Calculated properties

- VN (space group P$\bar{6}$m2), Cl diffusing interstitially, at rest Cl takes a site of N and pushes that atom out, in the fastest direction, along [001], under 1 bar of Cl2, as if the solution stayed dilute and no compound formed: RPBE + harmonic transition-state theory on rescaled r2SCAN geometries and vibrations (remark: not checked against measurements; the lowest interstitial has a host atom off its site, which may take a high barrier to reach; in the undisturbed crystal it would dissolve less, bind to vacancies much more strongly and perhaps move faster; the small cell strains the interstitial, raising its energy; the small cell strains the saddle, raising its energy; one saddle of the network is mostly a move of host atoms, with an assumed prefactor; a lower path may have been missed) log10 of the permeability in atoms/(m s) (100 °C) -159.6, log10 of the permeability in atoms/(m s) (400 °C) -80.9, log10 of the permeability in atoms/(m s) (800 °C) -44.2